Simulation summary

chalcopyrite ZnSnP2 (space group I-42d), Ta substituting for Zn, 1 in 8 / PBEsol (remark: doubtful: the moment doesn't fit the electron count, so bands are partly filled on this k-mesh) / M_tot per cell: 1.223 μ_B / largest single-site spin moment (m_max): 0.438 μ_B
Cu3 Nb2 O8 (space group P-1), point defect Sc_Cu (site 2 of 2), 8.33% Sc / r²SCAN+rVV10 (remark: not the ground state) / M_tot per cell: 10 μ_B / largest single-site spin moment (m_max): 0.679 μ_B
beta-Al2TiO5, point defect Ni_Al, 25% Ni / LDA / M_tot per cell: 1 μ_B / largest single-site spin moment (m_max): 0.709 μ_B
BaTiO3 (space group Amm2), Mg substituting for Ti, 1 in 8 / r²SCAN (remark: doubtful: the moment doesn't fit the electron count, so bands are partly filled on this k-mesh) / M_tot per cell: 0.576 μ_B / largest single-site spin moment (m_max): 0.098 μ_B
Br5 Ga1 K4 (space group I4), point defect V_Br^0 (5-fold site), 30-atom cell / r²SCAN / M_tot per cell: 1 μ_B / largest single-site spin moment (m_max): 0.342 μ_B
ZnTa2O6 (space group P42/mnm), Nb substituting for Zn, 1 in 4 / PBEsol (remark: doubtful: the moment doesn't fit the electron count, so bands are partly filled on this k-mesh) / M_tot per cell: 1.68 μ_B / largest single-site spin moment (m_max): 0.607 μ_B
elpasolite Rb2NaInF6, point defect F_i^0, 30-atom cell / r²SCAN+D3(BJ)-ATM / M_tot per cell: 1 μ_B / largest single-site spin moment (m_max): 0.478 μ_B
Mg3 O4 V1 (space group Pm-3m), point defect Cr_V, 1 in 4 / PBEsol / M_tot per cell: 0.995 μ_B / largest single-site spin moment (m_max): 3.401 μ_B